Simulation summary

chromium(II) selenide [P63/mmc] by HSE (remark: not the ground state; doubtful: the run may have ended in a false, metastable or unconverged electronic or spin state) → minimum optical phonon frequency ω_min at the Γ point (imaginary modes negative) -393.7 cm⁻¹
PoGa2S4 [I4/m], +2.4% biaxial strain in the (001) plane by GGA-PBEsol → volume per atom 24.6 A^3/atom